Computed values

Formula & System & Theory & Remark & Initial-state In 1s binding-energy shift (relative to its element's mean in the defect-free film) [eV] & Initial-state In 1s binding-energy shift (relative to the same atom without the defect) [eV] \\
\hline
amorphous In-Ga-Zn-O (In:Ga:Zn = 1:4:1) & In atom (bonded to 6 O; 3.82 Å from the defect) at an O vacancy (charge 0; the missing O was bonded to 1 In, 1 Ga and 2 Zn; nearest metals Zn at 1.7 Å, In at 1.7 Å, Zn at 1.8 Å, Ga at 2.4 Å and Ga at 3.6 Å) & r2SCAN meta-GGA & not checked against measurements; a learned potential made the glass; with the core hole its sign may differ & 0.24 & -0.06 \\
amorphous In-Ga-Zn-O (In:Ga:Zn = 10:1:1) & In atom (neighbours O at 2.06, 2.16, 2.19 and 2.25 Å; H at 1.76 Å; nearest metal Zn at 3.12 Å; 1.76 Å from the defect) at interstitial H (charge -1; as H on metal; nearest metals In at 1.8 Å, In at 2.8 Å, Zn at 2.9 Å, Ga at 3.2 Å and In at 3.2 Å) & r2SCAN meta-GGA & not checked against measurements; a learned potential made the glass; usually not the lowest form at this charge; includes a lasting rearrangement of the glass; without the cell's charged background, about 0.2 eV higher per unit of positive charge; with the core hole its sign may differ & 0.13 & -0.10 \\
indium zinc oxide (amorphous, 2 In per 1 Zn) & In atom (bonded to 5 O; to 6 O without the defect; 2.61 Å from the defect) at interstitial H (charge -1; as a hydroxyl; nearest metals In at 2.5 Å, Zn at 2.5 Å, In at 2.6 Å, In at 2.7 Å and In at 3.0 Å) & r2SCAN meta-GGA & not checked against measurements; a learned potential made the glass; it may ionize in a larger cell; metals trap two of the electrons, and in HSE06 such forms are almost never as stable as charge +1; without the cell's charged background, about 0.2 eV higher per unit of positive charge; with the core hole its sign may differ & 0.20 & -0.01 \\
amorphous form of In2O3 & In atom (bonded to 5 O; 3.25 Å from the defect) at interstitial H (charge -1; as a hydroxyl; nearest metals In at 2.5 Å, In at 2.6 Å, In at 2.6 Å, In at 2.7 Å and In at 3.0 Å) & r2SCAN meta-GGA & not checked against measurements; a learned potential made the glass; it may ionize in a larger cell; metals trap two of the electrons, and in HSE06 such forms are almost never as stable as charge +1; includes a lasting rearrangement of the glass; without the cell's charged background, about 0.2 eV higher per unit of positive charge; with the core hole its sign may differ & 0.25 & 0.14 \\
amorphous In-Ga-Zn-O (In:Ga:Zn = 3:1:1) & In atom (bonded to 6 O; 3.94 Å from the defect) at an O vacancy with one H 4.0 Å away (charge -1; as H on metal; the missing O was bonded to 2 In and 2 Zn; the metals nearest to the vacant site are Ga at 1.6 Å, In at 1.6 Å, Zn at 2.1 Å, Ga at 3.2 Å and Zn at 3.4 Å) & r2SCAN meta-GGA & not checked against measurements; a learned potential made the glass; it may ionize in a larger cell; metals trap two of the electrons, and in HSE06 such forms are almost never as stable as charge +1; without the cell's charged background, about 0.2 eV higher per unit of positive charge; with the core hole its sign may differ & -0.13 & -0.11 \\
indium gallium oxide (amorphous, 3 In per 1 Ga) & In atom (bonded to 5 O; to 4 O without the defect; 3.80 Å from the defect) at an O vacancy (charge 0; the missing O was bonded to 2 In and 2 Ga; nearest metals Ga at 1.7 Å, In at 2.3 Å, Ga at 2.4 Å, In at 2.5 Å and Ga at 3.5 Å) & r2SCAN meta-GGA & not checked against measurements; a learned potential made the glass; the structure isn't a minimum in HSE06; it may ionize in a larger cell; with the core hole its sign may differ & 0.47 & 0.22 \\
indium gallium oxide (amorphous, 1 In per 2 Ga) & In atom (bonded to 6 O; to 5 O without the defect; 2.01 Å from the defect) at an O vacancy with two H 3.5 and 4.1 Å away (charge 0; as two H on metals; the missing O was bonded to 1 In and 2 Ga; the metals nearest to the vacant site are Ga at 2.0 Å, In at 2.0 Å, Ga at 2.3 Å, In at 3.0 Å and In at 3.5 Å) & r2SCAN meta-GGA & not checked against measurements; a learned potential made the glass; with the core hole its sign may differ & 0.10 & 0.11 \\
amorphous InGaZnO4 generated with a cooling rate of 3 K/ps & In atom (bonded to 5 O; 3.72 Å from the defect) at an O vacancy (charge 0; the missing O was bonded to 1 In, 1 Ga and 1 Zn; nearest metals Zn at 1.5 Å, In at 1.6 Å, Ga at 2.6 Å, Ga at 3.3 Å and In at 3.7 Å) & r2SCAN meta-GGA & not checked against measurements; a learned potential made the glass; with the core hole its sign may differ & -0.57 & -0.05 \\
amorphous In-Zn oxide (In:Zn = 1:1) & In atom (with a share of the trapped electrons; neighbours O at 2.11, 2.14, 2.26 and 2.46 Å; nearest metal In at 2.83 Å; 1.69 Å from the defect) at an O vacancy with one H 4.6 Å away (charge -1; as H on metal; the missing O was bonded to 3 In and 1 Zn; the metals nearest to the vacant site are In at 1.7 Å, In at 2.3 Å, In at 2.5 Å, In at 2.5 Å and Zn at 3.5 Å) & r2SCAN meta-GGA & not checked against measurements; a learned potential made the glass; it may ionize in a larger cell; metals trap two of the electrons, and in HSE06 such forms are almost never as stable as charge +1; without the cell's charged background, about 0.2 eV higher per unit of positive charge; with the core hole its sign may differ & 0.17 & -0.21 \\
amorphous In-Ga-Zn oxide (In:Ga:Zn = 2:1:3) & In atom (bonded to 5 O; 3.55 Å from the defect) at an O vacancy holding one H (charge -1; as H on metal; the missing O was bonded to 1 In and 3 Zn; nearest metals Zn at 2.0 Å, Zn at 2.2 Å, In at 2.2 Å, Zn at 2.4 Å and Zn at 3.2 Å) & r2SCAN meta-GGA & not checked against measurements; a learned potential made the glass; it may ionize in a larger cell; metals trap two of the electrons, and in HSE06 such forms are almost never as stable as charge +1; without the cell's charged background, about 0.2 eV higher per unit of positive charge; with the core hole its sign may differ & 0.38 & 0.16 \\
indium zinc oxide (amorphous, 5 In per 1 Zn) & In atom (bonded to 5 O; 3.47 Å from the defect) at an O vacancy holding two H (charge 0; as two H on metals; the missing O was bonded to 3 In; nearest metals In at 1.8 Å, In at 2.3 Å, In at 2.4 Å, In at 3.1 Å and In at 3.3 Å) & r2SCAN meta-GGA & not checked against measurements; a learned potential made the glass; with the core hole its sign may differ & 0.01 & 0.23 \\
indium gallium oxide (amorphous, 2 In per 1 Ga) & In atom (bonded to 6 O; 3.87 Å from the defect) at an O vacancy holding one H (charge +1; as H on metal; the missing O was bonded to 1 In and 2 Ga; nearest metals Ga at 1.9 Å, Ga at 2.5 Å, In at 2.6 Å, In at 2.9 Å and Ga at 3.6 Å) & r2SCAN meta-GGA & not checked against measurements; a learned potential made the glass; without the cell's charged background, about 0.2 eV higher per unit of positive charge; with the core hole its sign may differ & -0.26 & -0.15 \\
amorphous In-Ga-Zn-O (In:Ga:Zn = 1:2:1) & In atom (bonded to 6 O; 2.64 Å from the defect) at interstitial H (charge +1; as a hydroxyl; nearest metals Zn at 2.3 Å, In at 2.4 Å, Ga at 2.6 Å, In at 2.6 Å and Ga at 2.8 Å) & r2SCAN meta-GGA & not checked against measurements; a learned potential made the glass; without the cell's charged background, about 0.2 eV higher per unit of positive charge; with the core hole its sign may differ & 0.70 & 0.01 \\
amorphous In-Ga-Zn-O (In:Ga:Zn = 2:1:2) & In atom (bonded to 5 O; 3.93 Å from the defect) at interstitial H (charge -1; as a hydroxyl; nearest metals Zn at 2.6 Å, In at 2.6 Å, In at 2.9 Å, In at 2.9 Å and In at 3.0 Å) & r2SCAN meta-GGA & not checked against measurements; a learned potential made the glass; it may ionize in a larger cell; metals trap two of the electrons, and in HSE06 such forms are almost never as stable as charge +1; without the cell's charged background, about 0.2 eV higher per unit of positive charge; with the core hole its sign may differ & -0.20 & 0.06 \\
amorphous In-Ga-Zn-O (In:Ga:Zn = 3:2:1) & In atom (bonded to 5 O; 3.95 Å from the defect) at an O vacancy holding one H (charge -1; as H on metal; the missing O was bonded to 2 In, 1 Ga and 1 Zn; nearest metals Ga at 2.1 Å, In at 2.1 Å, Zn at 2.5 Å, In at 2.5 Å and In at 3.6 Å) & r2SCAN meta-GGA & not checked against measurements; a learned potential made the glass; metals trap two of the electrons, and in HSE06 such forms are almost never as stable as charge +1; includes a lasting rearrangement of the glass; without the cell's charged background, about 0.2 eV higher per unit of positive charge; with the core hole its sign may differ & 0.17 & 0.00 \\
amorphous In-Ga-Zn-O (In:Ga:Zn = 5:1:6) & In atom (bonded to 5 O; 3.27 Å from the defect) at interstitial H (charge -1; as H on metal; nearest metals Zn at 1.6 Å, In at 2.0 Å, In at 3.3 Å, In at 3.3 Å and Zn at 3.4 Å) & r2SCAN meta-GGA & not checked against measurements; a learned potential made the glass; usually not the lowest form at this charge; without the cell's charged background, about 0.2 eV higher per unit of positive charge; with the core hole its sign may differ & -0.10 & 0.11 \\
amorphous In-Ga-Zn-O (In:Ga:Zn = 1:1:2) & In atom (bonded to 6 O; 3.71 Å from the defect) at interstitial H (charge -1; as a hydroxyl; nearest metals Zn at 2.2 Å, In at 2.4 Å, Zn at 2.4 Å, Zn at 2.7 Å and Zn at 3.0 Å) & r2SCAN meta-GGA & not checked against measurements; a learned potential made the glass; it may ionize in a larger cell; metals trap two of the electrons, and in HSE06 such forms are almost never as stable as charge +1; without the cell's charged background, about 0.2 eV higher per unit of positive charge; with the core hole its sign may differ & -0.56 & -0.14 \\
amorphous In-Ga-Zn-O (In:Ga:Zn = 2:3:1) & In atom (bonded to 6 O; to 5 O without the defect; 3.12 Å from the defect) at interstitial H (charge -1; as a hydroxyl; nearest metals Ga at 2.3 Å, Zn at 2.5 Å, In at 2.6 Å, Ga at 3.1 Å and In at 3.1 Å) & r2SCAN meta-GGA & not checked against measurements; a learned potential made the glass; metals trap two of the electrons, and in HSE06 such forms are almost never as stable as charge +1; includes a lasting rearrangement of the glass; without the cell's charged background, about 0.2 eV higher per unit of positive charge; with the core hole its sign may differ & 0.15 & 0.08 \\
amorphous In-Ga-Zn oxide (In:Ga:Zn = 5:1:3) & In atom (bonded to 5 O; 3.52 Å from the defect) at an O vacancy (charge 0; the missing O was bonded to 2 In and 2 Zn; nearest metals Zn at 1.5 Å, In at 1.9 Å, In at 2.0 Å, Zn at 2.9 Å and Zn at 3.5 Å) & r2SCAN meta-GGA & not checked against measurements; a learned potential made the glass; the structure isn't a minimum in HSE06; with the core hole its sign may differ & 0.02 & -0.04 \\
amorphous In-Ga-Zn-O (In:Ga:Zn = 3:1:2) & In atom (bonded to 5 O; 3.59 Å from the defect) at an O vacancy with one H 2.1 Å away (charge -1; as H on metal; the missing O was bonded to 3 In; the metals nearest to the vacant site are In at 1.8 Å, In at 2.1 Å, In at 2.5 Å, In at 3.7 Å and In at 3.7 Å) & r2SCAN meta-GGA & not checked against measurements; a learned potential made the glass; the structure isn't a minimum in HSE06; it may ionize in a larger cell; metals trap two of the electrons, and in HSE06 such forms are almost never as stable as charge +1; without the cell's charged background, about 0.2 eV higher per unit of positive charge; with the core hole its sign may differ & -0.09 & -0.08 \\
amorphous In-Ga-Zn-O (In:Ga:Zn = 4:2:3) & In atom (bonded to 6 O; 3.68 Å from the defect) at an O vacancy with one H 2.8 Å away (charge -1; as H on metal; the missing O was bonded to 3 In; the metals nearest to the vacant site are In at 1.9 Å, In at 2.0 Å, In at 2.5 Å, In at 3.1 Å and In at 3.2 Å) & r2SCAN meta-GGA & not checked against measurements; a learned potential made the glass; metals trap two of the electrons, and in HSE06 such forms are almost never as stable as charge +1; without the cell's charged background, about 0.2 eV higher per unit of positive charge; with the core hole its sign may differ & -0.04 & -0.29 \\
indium gallium oxide (amorphous, 1 In per 1 Ga) & In atom (bonded to 6 O; to 5 O without the defect; 2.61 Å from the defect) at interstitial H (charge -1; as a hydroxyl; nearest metals Ga at 2.6 Å, In at 2.6 Å, In at 2.6 Å, Ga at 3.1 Å and In at 3.2 Å) & r2SCAN meta-GGA & not checked against measurements; a learned potential made the glass; it may ionize in a larger cell; metals trap two of the electrons, and in HSE06 such forms are almost never as stable as charge +1; includes a lasting rearrangement of the glass; without the cell's charged background, about 0.2 eV higher per unit of positive charge; with the core hole its sign may differ & -0.42 & -0.01 \\
amorphous In-Ga-Zn-O (In:Ga:Zn = 4:1:1) & In atom (neighbours O at 2.10, 2.12, 2.15 and 2.23 Å; H at 1.84 Å; nearest metal In at 3.17 Å; 1.84 Å from the defect) at an O vacancy holding two H (charge 0; as two H on metals; the missing O was bonded to 3 In and 1 Zn; nearest metals In at 2.2 Å, Zn at 2.2 Å, In at 2.3 Å, In at 2.5 Å and Ga at 3.2 Å) & r2SCAN meta-GGA & not checked against measurements; a learned potential made the glass; with the core hole its sign may differ & 0.32 & 0.07 \\